the transition state in the aqueous cleavage of the In-N bond of In(NH2)2(NH3)-NHIn(NH2)2(NH3) (a cluster model of InN) by OH⁻, 3 further explicit waters, etchant at 1 mol/L, hydrolysis; at this point: In-N breaks by ωB97M-V/SMD//B3LYP-D4 => bond order (Wiberg) of the In–N linkage to the departing fragment 0.11, intrinsic atomic orbital partial charge on the central indium atom 1.41 e, charge of the departing N atom in the intrinsic atomic orbital basis -1.04 e